Simulation summary

Al₁₀Cd₃Cu₂Fe₉Mg₄ (Pmmm)
functional: r2SCAN+rVV10
mean atomic volume: 14.4 A^3/atom

HfPdBi₂O₆ (Pc)
functional: r2SCAN+rVV10
formation energy: -1.91 eV atom⁻¹